First-principles data

DFT-PBEsol predicts that TiTaRu2Al2 (space group Pmm2) has a density of states within about 0.4 eV of the Fermi level of 0.527 states/eV per atom.

DFT-PBEsol gives Mg substituting for Li in LiHg3 (space group P63/mmc) (under +1.2% of biaxial strain in the (0001) plane, 1 in 6) a density of states within about 0.4 eV of the Fermi level of 0.283 states/eV per atom.